Simulation summary

| Formula | System | Method | Remark | Result |
|---|---|---|---|---|
| gaseous Yb(hmds)2(tmeda) | corresponding to the crystal of space group C2/c with a primitive cell of 2 formula units | rev-vdW-DF2 | - | dipole moment 7.74 D; mean Yb-N bond length 2.434 Å |
| gaseous WH3Cl2 | - | ωB97X-D3(BJ) | - | dipole moment 0.07 D |
| gaseous IrH(SiCl3)(EtCp) | - | ωB97X-D3(BJ) | - | dipole moment 4.13 D |
| gaseous RuH(PF3)4 | - | ωB97X-D3(BJ) | - | dipole moment 0.43 D |
| gaseous Ta(SiCl3)I4 | - | ωB97X-D3(BJ) | - | dipole moment 1.39 D |
| gaseous Fe(C15H19)2 (C15H19 has SMILES CC(C)c1c[c-](C(C)C)c2ccccc12) | from the crystal with space group P21/c, 4 formula units per primitive cell | rev-vdW-DF2 | - | dipole moment 0.46 D; mean Fe-C bond length 2.065 Å |
| gaseous RhH(SiCl3)(acac) | acac: acetylacetonate | ωB97X-D3(BJ) | - | dipole moment 3.23 D |
| gaseous Mo(NH2)2Cp2 | - | ωB97X-D3(BJ) | - | dipole moment 2.50 D |
| gaseous Li2(C11H25N2Si)2 (C11H25N2Si has SMILES CC(C)[N-][Si](C)(C)CN1CCCCC1) | corresponding to the crystal of space group C2/c with a primitive cell of 2 formula units | rev-vdW-DF2 | - | dipole moment 0.96 D; average bridged Li–Li distance 2.347 Å; mean Li-N bond length 2.054 Å |
| gaseous RuOCl2(CO)2 | - | ωB97X-D3(BJ) | spin-contaminated; a ground state's spin is unsure | dipole moment 0.65 D |
| gaseous Sn(CH3)(NH2)3 | - | ωB97X-D3(BJ) | - | dipole moment 1.35 D |
| gaseous Se(NH2)(NEt2) | name: amido(diethylamido)selenium | ωB97M-V without VV10//ωB97X-D3(BJ) | - | dipole moment 2.17 D |